Task: estimate the HSE06 result for Ag3 Au2 La4(10-10) in #164 (8.8 Å thin film) (remark: doubtful: it includes the strain energy of another functional's geometry).
Answer: surface energy 0.88 J/m2

Task: estimate the HSE06 result for Bi1 F2 Sr2 in #139.
Answer: calculated band-gap energy 0.00 eV

Q: What does PET-MAD-S 1.6 (machine-learned potential) give for the (10-10) surface of KAg2 in P63/mmc (14.9 Å film)?
A: The surface energy is 0.32 J/m2.

Task: estimate the PBEsol result for neutral Br(Mn) in Br1 Cl2 Mn1 Rb1 in #140 (40-atom supercell, referenced to the pure elements).
Answer: defect formation enthalpy ΔHf 2.93 eV

Q: What does r2SCAN give for N(O) (6-fold site) in Ca6 O8 Ta1 in #139 (1 of 16 replaced)?
A: The substitution energy is 2.72 eV.

Q: What does HSE06 give for Bi1 Ca1 Cl1 S2(100) in #12 (6.6 Å thin film)?
A: The calculated band-gap energy is 2.22 eV.

Task: estimate the r2SCAN result for Ag7 In6(10-11) in #166 (9.6 Å thin film).
Answer: vacuum work function 4.24 eV

Task: estimate the PBEsol result for a thin film exposing the (110) face of Ag1 La5 Zn4 (thickness of about 8 Å, with substitution of the outermost Ag by Li).
Answer: vacuum work function 3.18 eV

Task: estimate the PET-OMat-S (machine-learned potential) result for SrPb2Te3 in C2/m.
Answer: average volume per atom 36.4 Å³ per atom

Q: What does PBEsol give for Ag1 Bi1 O1 Se1 in #129?
A: The directional harmonic mean hole mass ⟨1/mh*⟩⁻¹ is 0.361 mₑ, the shear modulus (VRH average) is 37.15 GPa, the Hill Young's modulus EH is 97.06 GPa, the single-crystal elastic constant C11 is 141.9 GPa and the single-crystal elastic constant C12 is 78.07 GPa.

Q: What does optB88-vdW give for neutral v(Ni) (next to 5 Al, 3 Hf and 6 Ni) in Al3 Hf1 Ni4 in #166 (32-atom supercell, referenced to the pure elements) (remark: doubtful: it includes the strain energy of another functional's geometry)?
A: The defect formation enthalpy ΔHf is 0.90 eV.

Q: What does r2SCAN give for Ag2 Co3 Cu1 Ni6 Sn4 in #8?
A: The net magnetic moment μ is 0.34 μB per atom.

Task: estimate the PBEsol result for I6 K1 Mn1 Sb1 in #149.
Answer: lowest Γ-point phonon frequency excluding acoustic modes (imaginary reported as negative) 19.88 cm-1

Q: What does LAK give for Co3 Cu1 Mg1 Y1 in #160?
A: The calculated band-gap energy is 0.00 eV.

Q: What does PBEsol give for neutral O(i) in Co1 Ni2 Pd1 in #119 (32-atom supercell) (remark: doubtful)?
A: The total spin magnetic moment of the cell is 27.29 μB.

Q: What does PET-OMat-S (machine-learned potential) give for C1 Nb1 Ti2 in #12?
A: The lowest Γ-point phonon frequency excluding acoustic modes (imaginary reported as negative) is 59.25 cm-1.

Q: What does HSE06 give for As(Te) (site 1 of 3) in Cd5 Mg1 Te6 in #115 (1 of 12 replaced) (remark: doubtful: it includes the strain energy of another functional's geometry)?
A: The substitution energy is 2.00 eV.

Q: What does PBEsol+DMFT give for MnSeF in P3m1?
A: The calculated band-gap energy is 0.00 eV.

Task: estimate the PBEsol result for Cd1 S3 Se2 Zn4(100) in #119 (5.9 Å thin film).
Answer: valence band maximum below the vacuum level 5.47 eV

Q: What does r2SCAN give for In(Sr) (site 1 of 2) in Ra1 S4 Sr3 in #65 (1 of 12 replaced)?
A: The lattice parameter a is 8.745 Å, the lattice parameter b is 12.36 Å, the c is 4.363 Å, the ⟨d⟩ from the doped site to its 6 NNs is 2.949 Å and the per-atom volume change ΔV/V0 is -1.010 %.

Task: estimate the r2SCAN result for Mo(Hf) (site 1 of 3) in Hf5 Zn1 in #65 (1 of 30 replaced).
Answer: lattice parameter a 4.406 Å, lattice parameter b 12.70 Å, c 4.396 Å, ⟨d⟩ from the doped site to its 12 NNs 3.022 Å and per-atom volume change ΔV/V0 -1.131 %

Task: estimate the LDA result for YAgS2 in P3m1 (remark: doubtful: it includes the strain energy of another functional's geometry).
Answer: formation energy from the elements -1.42 eV atom⁻¹

Q: What does r2SCAN give for In1 Pt1 Ti6 in #200?
A: The mean density of states in a window of roughly ±0.4 eV centred on EF is 1.107 states/eV per atom.

Q: What does PBEsol give for Cu4 Ni3(001) in #12 (5.2 Å thin film)?
A: The vacuum work function is 4.59 eV.

Task: estimate the HSE06 result for neutral v(Ga) (site 4 of 6) in As1 Ga6 P3 Sb2 in #156 (36-atom supercell, referenced to the pure elements) (remark: doubtful: it includes the strain energy of another functional's geometry).
Answer: defect formation enthalpy ΔHf 4.70 eV

Task: estimate the PBEsol result for P(Te) (site 1 of 3) in Ge1 Te2 Y3 in #12 (1 of 12 replaced).
Answer: mean density of states in a window of roughly ±0.4 eV centred on EF 0.293 states/eV per atom

Q: What does PBEsol give for Cu7 Ga2 Zn2(010) in #44 (10.8 Å thin film)?
A: The mean density of states in a window of roughly ±0.2 eV centred on EF is 0.300 states/eV per atom.

Task: estimate the PBEsol result for Al(Ge) in a sheet of Ge1 O1 (Al doping level: 12.5%).
Answer: total spin magnetic moment of the cell 1 μB and largest local spin magnetic moment μ_spin 0.086 μB

Task: estimate the EAM (force field) result for Al7 Ta6 in #166.
Answer: average volume per atom 17.5 Å³ per atom

Q: What does rVV10 give for an ultrathin sheet of Cl1 Sc1 in #166 (2-layer slab)?
A: The vacuum work function is 4.71 eV.

Task: estimate the LDA result for Al1 In1 P1 Sb1(11-20) in #160 (8.4 Å thin film).
Answer: valence band maximum below the vacuum level 5.09 eV

Task: estimate the PBEsol result for Ag2 F1 H2 I1 O1 in #4.
Answer: lattice parameter a 4.662 Å, lattice parameter b 7.618 Å and c 6.178 Å